Formula  System  Method  Remark  Result
elementary step CH3CH2I* → C2H5* + I* over Ru(0001) in the presence of 1.3 adsorbed PhEt molecules per nm²  1.59 nm² cell, PhEt: ethylbenzene  r2SCAN+rVV10//rev-vdW-DF2  the same calculation in rev-vdW-DF2 missed its lab check on clean surfaces' barriers  activation barrier from the adsorbed reactant 0.39 eV; reverse activation barrier from the separately adsorbed products 2.08 eV
IrF6* → IrF5* + F* on Ir(211) precovered with 7.3 NH/nm²  1.09 nm² cell  r2SCAN+rVV10//rev-vdW-DF2  the same calculation in rev-vdW-DF2 missed its lab check on clean surfaces' barriers; includes a transfer of charge that depends on the cell, and is probably overstated; the layer rearranges into a higher form than its reference, and a lower one may exist  activation barrier from the adsorbed reactant 0.40 eV